Simulation summary

r²SCAN+rVV10 run on Ru_3 on OH-covered monoclinic HfO2(-111) (terminal OH: 2.3 nm⁻², bridging OH: 2.3 nm⁻²), lowest flat-lying form finished: shortest Ru-Ru distance within the cluster = 2.36 Å, shortest distance to a surface O atom = 2.16 Å, net Bader charge on the cluster = 0.34 e, net Hirshfeld spin moment on the cluster = 6.0 μB, adhesion energy against the free cluster frozen in this shape (positive if bound) = 3.95 eV